Within HSE06+D3(BJ), the point defect Ta(Sb) (5-fold site) in As1 S2 Sb2 (C2/m, monoclinic) (1 in every 12 substituted) is found to have a calculated energy separation between the highest filled and lowest empty states of 0.000 eV.
Within r²SCAN, Al3 Cu7 (C2/m, monoclinic) is found to have a calculated energy band gap of 0.00 eV.
A (100) slab of Na2 O4 U1 (Pbam, orthorhombic) (11.4 Å thick film) was studied in MACE-MPA-0 (machine-learned potential), where its γ_surf equals 0.55 J/m^2.
A thin film exposing the (110) face of Al1 Nb1 Rh1 Ru1 (thickness ≈ 8 Å, Ti substituted for the outermost Al) was studied in HSE, where its vacuum work function equals 4.62 eV.
Within GGA-PBEsol, ZnCdGePbAs4 (C2) is found to have a N(E) within ~0.4 eV of EF of 0.175 states/eV per atom and an enthalpy of mixing ΔH_mix from the I-42m end members Zn2GePbAs4 and Cd2GePbAs4 of 0.809 meV per atom.
The point defect Pt(Au) (next to 10 Au and 2 Cr) in Au8 Cr1 (I4/mmm, tetragonal) (1 in every 24 substituted) was studied in r²SCAN+rVV10, where its N(E) within ~0.4 eV of EF equals 0.340 states/eV per atom, its spin polarisation in the vicinity of the Fermi level equals 13.49 % and its largest atomic spin magnetic moment equals 3.982 Bohr magnetons.
A (110) slab of Co1 Ga1 Ge1 Ru1 (F-43m, cubic) (10.4 Å thick film) was studied in r²SCAN, where its N(E) within ~0.2 eV of EF equals 0.458 states/eV per atom.
Within HSE, Cd3ZnS4 (P3m1) is found to have a calculated largest gap near EF of 2.270 eV and a calculated energy separation between the highest filled and lowest empty states of 2.270 eV.